Simulation summary

trigonal Bi3RuFe2O9 (P-3m1) by r²SCAN => cell volume per atom 12.5 Å³/atom